{"compound": "amorphous InGaZnO4 generated with a cooling rate of 3 K/ps", "system": "O atom (bonded to 1 In, 1 Ga and 1 Zn; 3.52 Å from the defect) at interstitial H (charge -1; as a hydroxyl; nearest metals In at 2.5 Å, Zn at 2.6 Å, In at 2.6 Å, Ga at 2.8 Å and Zn at 2.8 Å)", "method": "DFT (r2SCAN)", "remark": "such values missed their lab check; a learned potential made the glass; it may ionize in a larger cell; metals trap two of the electrons, and in HSE06 such forms are almost never as stable as charge +1", "¹⁷O C_Q [MHz]": -2.33, "quadrupolar asymmetry parameter η_Q": 0.89}